crystal; space group; system; method; lowest Γ-point phonon frequency excluding acoustic modes (imaginary reported as negative) [cm⁻¹]
MoRu; P-6m2; (0001) plane strained biaxially by +0.8%; DFT-LDA; 142.2
AlYO3; P3m1; at 6 GPa; vdW-DF-cx; 161.2
ReNiP; Pnma; -; PET-OMat-S (machine-learned potential); 92.71
TaMn2 Laves phase; -; (0001) plane strained biaxially by +1.6%; r2SCAN meta-GGA; 61.87
Sn2SSe; R-3m; -; GGA-PBEsol; 36.52
GeSi2; P3m1; (11-20) plane strained biaxially by -2.4%; revPBE; 69.70
osbornite (titanium(III) nitride); -; +0.75% strain applied along the [110] axis; MEAM (force field); 464.1
Rb2PdC2; P-3m1; -; DFT-LDA; 39.64